First-principles data

Crystal & Case & Method & Remark & Result \\
\hline
Cl-covered Si(001)-2×1, strained by −1.5% in its plane & reaction H2(g) + Cl* → H* + HCl(g) (exchange with a surface group; the two bonds swap partners) at a surface Si atom, 2.29 nm² cell & ωB97M-V//r²SCAN+rVV10 & not checked against measurements & E$_{ads}$ of the unreacted molecule (negative = bound) -0.04 eV; reaction energy after desorption of the gaseous product, relative to the separated reactants 0.71 eV; pre-desorption reaction energy, from separated reactants to adsorbed products 0.57 eV; E$_{des}$ of the gaseous product 0.14 eV \\
OH-functionalized amorphous SiO$_{2}$ at 4.1 OH/nm² & etch step (*O)2SiF2 + PF3(g) → (*O)SiF3 + *OPF2 (PF3 breaking the Si-O back bond; once the site has reacted with 1 HF), at the Si that starts bonded to F at 1.57, F at 1.58, O at 1.60 and O at 1.61 Å, whose 1.61 Å bond breaks, 1.45 nm² cell & HSE06-D3(BJ)//r²SCAN+rVV10 with a CCSD(T) cluster correction & not checked against measurements; one patch of a glass that a learned potential made; one site of one small amorphous model; the surface is metastable, as it has a lower form & adsorption energy ΔE$_{ads}$ of the unreacted species (more negative = more strongly bound) -0.56 eV; reaction energy from separated reactants to product -0.26 eV \\
H-terminated Ge(111) & reaction SiH2Cl2(g) + H* → SiH2Cl* + HCl(g) (exchange with a surface group; the two bonds swap partners) at a surface Ge atom, 1.25 nm² cell & HSE06-D3(BJ)//r²SCAN+rVV10 & not checked against measurements & E$_{ads}$ of the unreacted molecule (negative = bound) -0.34 eV; reaction energy after desorption of the gaseous product, relative to the separated reactants 0.30 eV; pre-desorption reaction energy, from separated reactants to adsorbed products 0.04 eV; E$_{des}$ of the gaseous product 0.25 eV \\
Cl-covered Si(001)-2×1, with one C atom just under the site & reaction H2(g) + Cl* → H* + HCl(g) (exchange with a surface group; the two bonds swap partners) at a surface Si atom, 2.36 nm² cell & RPBE//r²SCAN+rVV10 & not checked against measurements & E$_{ads}$ of the unreacted molecule (negative = bound) 0.01 eV; reaction energy after desorption of the gaseous product, relative to the separated reactants 0.39 eV; pre-desorption reaction energy, from separated reactants to adsorbed products 0.42 eV; E$_{des}$ of the gaseous product -0.03 eV \\
H-covered InP(001)-2×2 & reaction InCH3(g) + H* → InH(CH3)* (insertion in a surface bond) at a surface P atom, one H on each dimer, 1.39 nm² cell & r²SCAN+rVV10 & not checked against measurements & E$_{ads}$ of the unreacted molecule (negative = bound) -0.88 eV; reaction energy relative to the separated reactants -1.32 eV \\
clean Ge(001)-2×1 whose outermost atomic layer is Si & reaction SiH4(g) → SiH3* + H* (dissociative adsorption) at the two atoms of one dimer (bare Si and bare Si), 2.56 nm² cell & RPBE//r²SCAN+rVV10 & not checked against measurements & E$_{ads}$ of the unreacted molecule (negative = bound) 0.04 eV; reaction energy relative to the separated reactants -1.61 eV \\
β-Si$_{3}$N$_{4}$(0001) surface with 6.0 NH$_{2}$ groups and 6.0 NH groups per nm² & etch step (*N)2(*NH)GeF + HCl(g) → (*N)2GeClF···*NH2 (HCl adding across the Ge-N back bond (to *NH); Ge in place of the reacting Si atom), 1.50 nm² cell & r²SCAN+rVV10 & not checked against measurements; a proton is already shared or passed in the adsorbed state & adsorption energy ΔE$_{ads}$ of the unreacted species (more negative = more strongly bound) -1.03 eV \\
fluorinated α-Al2O3(0001), with 15.3 F per nm² & ligand transfer F* + BCl3 → Cl* + BFCl2, which hands Cl to a top Al atom (originally bonded to 3 O and 3 F), 1.37 nm² cell & RPBE//r²SCAN+rVV10 & not checked against measurements & adsorption energy E$_{ads}$ prior to reaction, with negative values for exothermic adsorption 0.18 eV; energy of reaction from isolated reactants to desorbed products, with the surface in its most stable structure found 0.76 eV \\
clean amorphous HfO$_{2}$ surface & ligand transfer O* + SOCl2 → O-SOCl* + Cl*, which hands Cl to a top Hf atom (originally bonded to 5 O), 1.19 nm² cell & r²SCAN+rVV10 & not checked against measurements; one patch of a glass that a learned potential made & adsorption energy E$_{ads}$ prior to reaction, with negative values for exothermic adsorption -1.11 eV; reaction energy from the separated reactants to the product -3.68 eV \\